orthorhombic HfSbTe (Immm, No. 71) by r²SCAN → ΔE for decomposition yielding solid Sb 0.15 eV per Sb atom
orthorhombic CaLiSb (Pnma, No. 62) by r²SCAN → ΔE for decomposition yielding solid Sb 3.30 eV per Sb atom
cubic IrSbTe (P2_13, No. 198) by r²SCAN → ΔE for decomposition yielding solid Sb 0.92 eV per Sb atom
cubic FeVSb (F-43m, No. 216) by r²SCAN (remark: the crystal is unstable) → ΔE for decomposition yielding solid Sb -1.24 eV per Sb atom